DFT results

| Compound | Space group | Theory | Remark | Magnetization M [μ_B/atom] |
|---|---|---|---|---|
| rhombohedral Te₇Ti₃ | R3̄m, No. 166 | r2SCAN+rVV10 | the magnetic order is undecided | 0.03 |
| NiAl3SiN5 | P-42m | DFT (r2SCAN) | - | 0.00 |
| orthorhombic AlMnO₅Zr | Pbam, No. 55 | r2SCAN+U | - | 0.00 |
| Mn2InTiTe5 | P1 | r2SCAN+rVV10 | - | 0.03 |